DFT results

Task: estimate the r²SCAN result for the (C_As + H_i) complex in CuAu-I ordered InGaAs2 (space group P-4m2) (In and Ga in alternate (001) planes (the real alloy is mostly random), charge 0, Cs symmetry, local vibrational mode: the highest of 6, mainly a stretch of C-H) (remark: the structure may be metastable in r2SCAN).
Answer: anharmonic fundamental frequency in the independent-mode approximation 2691 1/cm, anharmonic wavenumber of the first overtone 5215 1/cm, anharmonic fundamental frequency with H replaced by D 2007 1/cm, anharmonic H/D frequency ratio 1.341 and percentage change in wavenumber from harmonic to anharmonic -5.8 %

Task: estimate the r²SCAN result for the (Ti_Mo + H_i) complex in 2H-MoS2 (space group P6_3/mmc) (2H polytype, at the measured lattice, charge -1, Cs symmetry, local vibrational mode: the highest of 3, mainly a stretch of S-H) (remark: the structure may be metastable in r2SCAN).
Answer: anharmonic fundamental frequency in the independent-mode approximation 2392 1/cm, anharmonic wavenumber of the first overtone 4638 1/cm, anharmonic fundamental frequency with H replaced by D 1746 1/cm, anharmonic H/D frequency ratio 1.370 and percentage change in wavenumber from harmonic to anharmonic -5.5 %

Q: What does r²SCAN give for the (Cl_Se + H_i) complex in 2H-WSe2 (2H polytype, at the measured lattice, charge 0, Cs symmetry, local vibrational mode: the highest of 3, mainly a stretch of W-H)?
A: The anharmonic fundamental frequency in the independent-mode approximation is 2294 1/cm, the anharmonic wavenumber of the first overtone is 4508 1/cm, the anharmonic fundamental frequency with H replaced by D is 1643 1/cm, the anharmonic H/D frequency ratio is 1.396 and the percentage change in wavenumber from harmonic to anharmonic is -3.2 %.